{"compound": "In₅P₃AsSb", "space_group": "#8", "system": "+2.25% (001) biaxial strain, out-of-plane dimension fixed", "method": "GFN1-xTB (tight binding)", "E_strain [meV per atom]": 10.96, "mean in-plane stress σ_∥ (positive = tensile) [GPa]": 2.648}
{"compound": "ZnSr₂AsSb", "space_group": "#11", "method": "MACE-MPA-0 (machine-learned potential)", "cell volume per atom [A^3/atom]": 31.7}